Computed values

rev-vdW-DF2 gives Al$_2$Se$_2$S$_3$ in C2/m an enthalpy of formation of -0.72 eV per atom.
HSE12s gives the (11-20) surface of SrZrPI in R3m (8.1 Å film) (remark: doubtful: this k-mesh is coarse for a metal) an electron affinity (EA) of 2.12 eV.
HISS predicts that Sc$_3$GaO in P6$_3$/mmc has a DOS near E$_F$ (about ±0.4 eV) of 0.632 states/eV per atom.
HSE06 gives the point defect $\mathrm{Cd_{Al}}$ in LiHfPtAl in F$\bar{4}$3m (1 out of 8) (remark: doubtful) a total magnetic moment per cell of 1 μB.
PET-MAD-S 1.6 (machine-learned potential) gives MoSiC$_2$ in R3m a Voigt–Reuss–Hill shear modulus of 106.6 GPa, a Young's modulus (Voigt–Reuss–Hill average) of 273.5 GPa, an elastic constant C$_{11}$ of 381.6 GPa, an elastic constant C$_{12}$ of 124.6 GPa, an elastic constant C$_{13}$ of 114.6 GPa and an elastic constant C$_{33}$ of 425.2 GPa.
r2SCAN+rVV10 predicts that a 2D form of TeP$_2$O$_6$F$_2$ in P$\bar{3}$ (2-layer-thick film) has an electron affinity (EA) of 3.08 eV.
HSE06 predicts that Pd$_2$PtAl in P4/mmm has a computed energy band gap of 0.00 eV.
r2SCAN+rVV10 gives the neutral point defect $\mathrm{Li_{i}}$ in NiHgF$_6$ in R$\bar{3}$ (supercell size: 32 atoms) a total magnetic moment per cell of 1.001 μB and a largest atomic spin magnetic moment of 0.351 μB.